* monoclinic Ba2CaLaTe4 (barium calcium lanthanum telluride) (P2/m): HSE06 hybrid DFT calculated E_g 0.00 eV
* monoclinic ZrBi3AgNa2S8 (C2/m): B1WC calculated E_g 1.82 eV